First-principles data

Q: What does PBEsol give for NbVO$_5$ [P2$_1$/m]?
A: The K$_0$ is 128 GPa.

Q: What does r2SCAN give for Si5C3 [I-42m]?
A: The K$_0$ is 173 GPa.